r2SCAN gives TiPt6In intermetallic in P4/mmm, tetragonal an atomic volume of 15.6 Å³/atom.
r2SCAN+U+rVV10 predicts that MnFe2Cl8 (manganese iron chloride) in C2/m, monoclinic has an atomic volume of 25.7 Å³/atom.
r2SCAN predicts that MnCo3Si4 in R3 has an average Bader charge of Mn of -0.08 e, an average Bader charge of Co of -0.44 e and an average Bader charge of Si of 0.35 e.
r2SCAN+U predicts that Rb3CuMn2Cl9 (rubidium copper manganese chloride) in C2/m, monoclinic has a copper electric field gradient (V_zz) of -13.8 ×10²¹ V/m², a Cu quadrupolar asymmetry parameter η_Q of 0.01, an absolute value of the nuclear quadrupole coupling constant of copper of 73.4 MHz, a max. NQR freq. (Cu) of 36.7 MHz, a manganese electric field gradient (V_zz) of -1.93 ×10²¹ V/m² and a Mn quadrupolar asymmetry parameter η_Q of 0.11.
r2SCAN+rVV10 gives Rb4TeSe in P4/mmm, tetragonal a formation enthalpy of -1.22 eV/atom.
r2SCAN gives SrCu4Ag in F-43m a per-atom electron population of the occupied Cu(3d) states of 9.8, an occupied Cu 3d band centre relative to E_F of -3.07 eV, a per-atom electron population of the occupied Ag(4d) states of 9.9 and an occupied Ag 4d band centre relative to E_F of -5.05 eV.
r2SCAN gives lithium tetrachlorogallate (LiGaCl4) in P2_1/c, monoclinic a hole effective mass m_h* at 16° from the (100) normal of 5.3 mₑ, a m*_h,b of 6.3 mₑ and a hole effective mass m_h* at 16° from [001] of 15 mₑ.
r2SCAN+U+rVV10 predicts that KMo2O2Cl7 in C2/c has an electron m* at 2° relative to the c axis of 9.8 mₑ, an electron effective mass along b of 15 mₑ and an electron effective mass at 2° from the normal to the bc plane of 25 mₑ.
r2SCAN+U gives Fr3MoF6 (francium molybdenum fluoride) in Fm-3m, cubic a Mo magnetic moment of 1.75 μB and a F magnetic moment of 0.03 μB.
r2SCAN predicts that Mg2Ag3In intermetallic in C2/c, monoclinic has a maximum ρλ over the transport axes of 18.1 ×10⁻¹⁶ Ω m².
r2SCAN gives Ti2CsOSe2 in P4/mmm, tetragonal a formation enthalpy of -1.96 eV/atom.
r2SCAN predicts that BaIr2Si2 (barium iridium silicide) in P2_1/c, monoclinic has an incompressibility of 129 GPa.
r2SCAN+rVV10 gives YNiTe2 in P2/m a nickel electric field gradient (V_zz) of 5.17 ×10²¹ V/m², a Ni quadrupolar asymmetry parameter η_Q of 0.25, an absolute value of the nuclear quadrupole coupling constant of nickel of 20.2 MHz and a max. NQR freq. (Ni) of 10.2 MHz.
r2SCAN gives K3B3O4(OH)4·2H2O in Cmc2_1, orthorhombic a per-atom electron population of the occupied K(3p) states of 6.0, a potassium 3p band centre (filled states only, valence band top at zero) of -11.41 eV, a per-atom electron population of the occupied H(1s) states of 0.4, a hydrogen 1s band centre (filled states only, valence band top at zero) of -6.40 eV, a per-atom electron population of the occupied B(2p) states of 1.1 and a boron 2p band centre (filled states only, valence band top at zero) of -4.87 eV.
r2SCAN gives SrZnSi2 (strontium zinc silicide) in Pnma, orthorhombic an atomic volume of 20.5 Å³/atom.
r2SCAN predicts that AgIrF7 (silver iridium fluoride) in Pnma, orthorhombic has a m_e* of 0.84 mₑ.